Computed values

The (1 0 0) face of La4SbTe3 [I4/mmm] was studied in r2SCAN meta-GGA, where its adsorption energy of whole H2 in r2SCAN equals -0.15 eV. Within r2SCAN+rVV10, zinc pyroarsenate [C2/c] is found to have a density of 4.92 g/cm³, an energy above competing phases of 11 meV/atom and a cohesive energy of 4.20 eV/atom. GdRhTe [F-43m] was studied in HSE06 hybrid DFT, where its computed band gap equals 0.87 eV. The (10-10) face of Y2Ni12Si7 [P-6] was studied in the study of adsorption in HSE06 (starting from r2SCAN's structures) (remark: on one of two sides that nearly tie), where its adsorption energy of CO by HSE06 equals -1.60 eV and its adsorption energy of H less that of CO by HSE06 equals 0.73 eV. Within r2SCAN meta-GGA, CaCo2O4 [Pnma] is found to have a density of 5.66 g/cm³, an energy above competing phases of 34 meV/atom and a cohesive energy of 5.18 eV/atom. Within r2SCAN meta-GGA, Ag2CdSiTe2Se2 [C2] is found to have a shear modulus of 14 GPa and a Young's modulus of 39 GPa. Li2TiF6 [P42/mnm] was studied in HSE06 hybrid DFT, where its computed band gap equals 6.78 eV. The (10-14) face of TlBO3 [R-3c] was studied in band alignment in G0W0 (on r2SCAN's bands), where its ionisation energy by G0W0 at the most stable face equals 8.23 eV and its electron affinity by G0W0 at the most stable face equals 5.63 eV. Within r2SCAN meta-GGA, the (1 1 0) face of La3Au3Bi4 [I-43d] is found to have a surface energy of 0.87 J/m2. CsSmZnTe3 [Cmcm] was studied in r2SCAN meta-GGA, where its formation energy equals -1.33 eV/atom. Within r2SCAN meta-GGA, GdBiO3 [R-3] is found to have a lowest optical vibration at Γ of 102 cm⁻¹. ordered Mg0.2Cd0.8S [I-4] was studied in r2SCAN+rVV10, where its formation energy equals -0.96 eV/atom.